When La<sub>2</sub>(SeO<sub>4</sub>)<sub>3</sub> in R-3c is calculated with r²SCAN + SOC, the valence spin splitting is 0.00 meV, the valence spin splitting coefficient α is 0.00 eV Å, the conduction spin splitting is 0.00 meV and the conduction spin splitting coefficient α is 0.00 eV Å. When LiPaF<sub>6</sub> (lithium protactinium fluoride) in R-3 is calculated with r²SCAN + SOC, the valence spin splitting is 0.00 meV, the valence spin splitting coefficient α is 0.00 eV Å, the conduction spin splitting is 0.00 meV and the conduction spin splitting coefficient α is 0.00 eV Å. We ran r²SCAN on Mo2Rh3Zn in P4/mmm and found that its electrons per atom (filled shells, Mo 4d) is 5.1, its band centre from the Fermi level (filled shells, Mo 4d) is -2.77 eV, its electrons per atom (filled shells, Rh 4d) is 8.3, its band centre from the Fermi level (filled shells, Rh 4d) is -2.89 eV, its electrons per atom (filled shells, Zn 3d) is 10 and its band centre from the Fermi level (filled shells, Zn 3d) is -7.09 eV. When Ag<sub>2</sub>Ga<sub>2</sub>GeO<sub>6</sub> in C2/m is calculated with r²SCAN, the r2SCAN gap without the coupling is 1.43 eV. We ran r²SCAN on orthorhombic DyPd₂Ga in No. 62 and found that its states at the Fermi level is 0.54 per eV per atom. When V<sub>4</sub>O<sub>5</sub>(PO<sub>4</sub>)<sub>2</sub> in P1 is calculated with r²SCAN+U, the bulk modulus is 116 GPa. We ran r²SCAN on intermetallic Zr<sub>4</sub>PtGa<sub>3</sub> in Pmm2 and found that its elastic constant (C11) is 172 GPa, its elastic constant (C12) is 136 GPa, its elastic constant (C13) is 73.0 GPa, its elastic constant (C22) is 199 GPa, its elastic constant (C23) is 76.3 GPa and its elastic constant (C33) is 264 GPa. We ran r²SCAN on intermetallic Zr<sub>3</sub>Ir<sub>2</sub>Zn in P4/mmm and found that its electrons per atom (filled shells, Zr 4d) is 3.1, its band centre from the Fermi level (filled shells, Zr 4d) is -2.93 eV, its electrons per atom (filled shells, Ir 5d) is 8.0, its band centre from the Fermi level (filled shells, Ir 5d) is -3.47 eV, its electrons per atom (filled shells, Zn 3d) is 9.9 and its band centre from the Fermi level (filled shells, Zn 3d) is -7.54 eV. When orthorhombic Ba₄AlBi₈ in No. 25 is calculated with r²SCAN+rVV10, the band centre from the Fermi level (filled shells, Bi 6p) is -2.25 eV. When Li4TaN3 in Ibca is calculated with r²SCAN shifted to the HSE06 gap, the refractive index at long wavelengths is 2.22, the electronic permittivity is 4.93, the refractive index at 589 nm is 2.30, the birefringence at long wavelengths is 0.119, the birefringence at 589 nm is 0.134 and the Abbe number is 21. When Sr<sub>2</sub>CaAl<sub>2</sub>Ge<sub>2</sub> (strontium calcium aluminum germanide) in Immm is calculated with r²SCAN, the elastic constant (C11) is 120 GPa, the elastic constant (C12) is 17.7 GPa, the elastic constant (C13) is 21.7 GPa, the elastic constant (C22) is 75.4 GPa, the elastic constant (C23) is 22.6 GPa and the elastic constant (C33) is 91.7 GPa. When Ag<sub>3</sub>CrF<sub>7</sub> (silver chromium fluoride) in Cm is calculated with r²SCAN+U, the bulk modulus is 60 GPa. We ran r²SCAN+rVV10 on Tl<sub>3</sub>CrSb<sub>2</sub>Se<sub>6</sub> in C2/m and found that its field gradient Vzz (Cr) is 1.01 ×10²¹ V/m², its field gradient's asymmetry (Cr) is 0.22, its quadrupole coupling size (Cr) is 3.66 MHz, its highest NQR line (Cr) is 1.85 MHz, its field gradient Vzz (Sb) is 1.33 ×10²¹ V/m² and its field gradient's asymmetry (Sb) is 0.23. We ran r²SCAN on triclinic NaSc₃H₁₄P₈O₂₄ in P1̄ and found that its electron effective mass is 38.00 electron masses. We ran r²SCAN+rVV10 on Cs<sub>2</sub>LiNp<sub>2</sub>S<sub>6</sub> (cesium lithium neptunium sulfide) in C2/m and found that its nearest neighbours (Np–S) is 2.64 Å, its nearest neighbours (Li–S) is 2.78 Å and its nearest neighbours (Cs–S) is 3.46 Å. We ran r²SCAN on AgAu4Bi in P6/mmm and found that its colour CIELAB (L*) is 79, its colour CIELAB (a*) is 4, its colour CIELAB (b*) is 2 and its colour CIELAB (C*) is 5. We ran r²SCAN on Ca2Zn6Si3 in P-62m and found that its formation energy is -0.33 eV per atom. We ran r²SCAN on Ca<sub>2</sub>Ir<sub>5</sub>SnSi<sub>2</sub> (calcium iridium tin silicide) in P4/mbm and found that its volume is 16.6 Å³ per atom. We ran r²SCAN on CrFe3Ni12 in P4/mmm and found that its magnetisation is 1.36 T and its spin polarisation at Fermi level is -6 %. We ran r²SCAN+U+rVV10 on CsCoCl<sub>3</sub> (cesium cobalt chloride) in P6<sub>3</sub>/mmc and found that its bulk modulus is 22 GPa. When Cr<sub>2</sub>TiTe<sub>6</sub> (chromium titanium telluride) in C2/m is calculated with r²SCAN+rVV10, the formation energy is -0.51 eV per atom. We ran r²SCAN on intermetallic Y<sub>8</sub>IrAg<sub>2</sub> in C2/m and found that its mean Bader basin volume (Y) is 21.4 Å³, its mean Bader basin volume (Ir) is 46.0 Å³ and its mean Bader basin volume (Ag) is 40.9 Å³. When SrInMoF6 in P-31c is calculated with r²SCAN+U, the calculated least direct gap is 3.77 eV. We ran HSE on γ-GeTe and found that its calculated least direct gap is 0.60 eV, its calculated band gap with spin-orbit coupling is 0.51 eV and its calculated least direct gap with spin-orbit coupling is 0.51 eV. In the lab, GeTe (amorphous) shows an optical gap of 0.7 eV (amorphous). When YMnO<sub>3</sub> (yttrium manganese oxide) in P2<sub>1</sub>/m is calculated with r²SCAN+U shifted to the HSE06 gap, the onset of direct absorption at 1 per μm is 3.70 eV, the calculated onset above band gap is 0.19 eV, the onset of direct absorption at 10 per μm is 3.74 eV, the direct absorption at 589 nm is 0.00 per μm and the efficiency of an ideal solar cell 0.5 μm thick by direct absorption is 0.5 %. We ran r²SCAN on Ca2Si9B36C in Cm (remark: metallic, and in good metals electrons carry most of the heat) and found that its bulk over shear modulus is 1.45, its longitudinal sound speed is 11.2 km/s, its transverse sound speed is 6.73 km/s, its mean sound speed is 7.45 km/s, its Debye temperature is 1025 K and its minimum lattice thermal conductivity is 2.9 W/(m K). When Cr2Ir3Zn in P4/mmm is calculated with r²SCAN, the mean interband ε2 from 800 to 2500 nm is 58. We ran r²SCAN on Pd<sub>3</sub>SbTe in Pmc2<sub>1</sub> and found that its interband ε2 (3 eV) is 6.9 and its interband ε2 (5 eV) is 5.8. We ran r²SCAN on intermetallic TaNb<sub>2</sub>Fe in I4/mmm and found that its field gradient Vzz (Ta) is 5.66 ×10²¹ V/m², its field gradient's asymmetry (Ta) is 0.00, its quadrupole coupling size (Ta) is 434 MHz, its highest NQR line (Ta) is 93.0 MHz, its field gradient Vzz (Fe) is -3.88 ×10²¹ V/m² and its field gradient's asymmetry (Fe) is 0.00. When TiMnCo<sub>2</sub>Ir<sub>2</sub>In<sub>2</sub> in P-4m2 is calculated with r²SCAN, the states at the Fermi level is 0.33 per eV per atom. When MnTh<sub>2</sub>N<sub>3</sub> (manganese thorium nitride) in Immm is calculated with r²SCAN + SOC, the orbital moments (spins along a, Mn) is 0.003 μB and the orbital moments (spins along [0 0.03 1], Mn) is 0.026 μB. When La<sub>3</sub>InC (lanthanum indium carbide) in Pm-3m is calculated with r²SCAN, the band centre from the Fermi level (filled shells, In 5p) is -0.80 eV, the electrons per atom (filled shells, C 2p) is 3.1 and the band centre from the Fermi level (filled shells, C 2p) is -1.62 eV.